Within rev-vdW-DF2//r2SCAN+rVV10, the reaction NMe2* + H* → HNMe2 (ligand's removal by adsorbed hydrogen; following HNMe2 → NMe2* + H*) on adsorbate-free Mo(110) (lateral cell area of 1.12 nm²) (remark: not checked against measurements; its electronic state is in doubt) is found to have an energy of reaction to the adsorbed products (desorption not included) of 0.79 eV and a desorption energy E<sub>des</sub> (gaseous product) of 1.31 eV. Within r2SCAN+rVV10, the reaction Ru(tmm)(CO)3 → Ru(tmm)(CO)3* (between the inhibitors; Ru(tmm)(CO)3 = tricarbonyl(trimethylenemethane)ruthenium) at a full inhibitor layer of butylamine (bound by BuNH2 → C4H10N* + ½ H2; 2.5 per nm²) on bare Ru(0001) (1.57 nm² cell) (remark: not checked against measurements; the inhibitors move aside, over an unknown barrier) is found to have a reaction energy before product desorption, relative to the separated reactants of -3.17 eV. The reaction Mo(CO)6 → Mo(CO)5* + CO at a full inhibitor layer of CF3COOH (bound by CF3COOH + OH* → C2O2F3* + H2O; 3.4 per nm²) on a-SiO<sub>2</sub> with an OH site density of 4.1 sites/nm² (slab cell with a surface area of 1.45 nm²) was studied in ωB97M-V//r2SCAN+rVV10 (remark: not checked against measurements; one patch of a glass that a learned potential made; the slab has a lower form), where its reaction energy before product desorption, relative to the separated reactants equals 0.64 eV and its energy of the separated products relative to the separated reactants equals 0.81 eV.